DFT results

formula & case & functional & remark & infrared intensity (per cell, field normal to the surface) [km/mol] \\
\hline
Si(100)-(2×1), with one H on each dimer atom & band of the rock of CH3 bonded to C (mixed with the rock of CH2 bonded to C and N; the highest in wavenumber of 4 such; one mode per cell) at the reacting site after the step Si-H* + Hf(NEtMe)4 → Si-Hf(NEtMe)3* + HNEtMe, 1.2 nm² cell & rev-vdW-DF2 & not checked against measurements; the product may have lower forms & 1.7 \\
amorphous SiO2 with 4.1 OH per nm² & band of the antisymmetric Si-O stretch of O bonded to two Si (the lower in wavenumber of 2 such; one mode per cell) at the reacting site after the step O-H* + O-SiH3* → (O)2SiH2* + H2 (earlier: SiH3(NiPr2) binds at O-H and loses NiPr2 as HNiPr2), 1.5 nm² cell & rev-vdW-DF2 & not checked against measurements; one small patch, and a learned potential made the glass; the product may have lower forms & 19 \\